formula; symmetry; case; method; remark; result
HgAl2S4; I-4; -; HSE06; -; computed band gap 3.23 eV
ZrTi2Ge; I-4; -; r2SCAN; -; net magnetic moment 0.00 μB/atom
Ba2CdAs2; #36; (021) surface plane; r2SCAN; may be polar; surface energy 0.68 J/m2
LiHfAu4; #12; -; r2SCAN; -; net magnetic moment 0.00 μB/atom
Mg2NiTa2O8; #12; temperature: 300, grain: 50, mass of: Ta, mass: 45.0; Boltzmann equation in r2SCAN, with Ta's mass set to 45; -; "mean width of the phonons, as a share of their frequency, at 300 K by the Boltzmann equation in r2SCAN, with one element's mass changed 2.74 %; share of the lattice thermal conductivity that is tunnelling between modes at 300 K by the Boltzmann equation in r2SCAN, with one element's mass changed 7.10 %; share of the heat-carrying phonons' scattering that is by four-phonon collisions at 300 K by the Boltzmann equation in r2SCAN, with one element's mass changed 11.0 %; free path beyond which half of the heat is carried at 300 K by the Boltzmann equation in r2SCAN, with one element's mass changed 27.3 nm"
thiogallate-type CdAl2Se4; -; -; PBEsol, with HSE06's band energies; -; "weighted hole mobility, the mobility times the density-of-states mass to the power 3/2 26 cm²/(V s); hole mobility in the basal plane, where the crystal is tetragonal, trigonal or hexagonal 15 cm²/(V s)"
CdI2-type RhTe2; -; -; G₀W₀@r2SCAN; -; "lifetime of electrons at 2 eV by G0W0 8.9 fs; inelastic mean free path of electrons at 2 eV by G0W0 6.0 nm; inelastic mean free path of electrons at 5 eV by G0W0 2.7 nm; lifetime of holes at 2 eV by G0W0 4.5 fs; inelastic mean free path of holes at 2 eV by G0W0 1.3 nm"
AgCu6VMo5O24; P1; -; r2SCAN+U; -; bulk modulus 68 GPa